DFT results

In9As34Se57 glass (at.%)
functional: r2SCAN+rVV10
remark: a learned potential made the glass
ion-clamped dielectric constant: 8.49
εs: 15.6

HfO0.8N0.8 glass
functional: r2SCAN+rVV10
remark: a learned potential made the glass
ion-clamped dielectric constant: 6.14
εs: 26.1

amorphous Ge26Se38Te36
functional: r2SCAN+rVV10
remark: a learned potential made the glass
ion-clamped dielectric constant: 9.66
εs: 17.1

In2O3–SnO2–MgO glass (21.2 mol% In2O3, 42.4 mol% SnO2, 36.4 mol% MgO)
functional: r2SCAN+rVV10
remark: a learned potential made the glass
ion-clamped dielectric constant: 4.00
εs: 14.3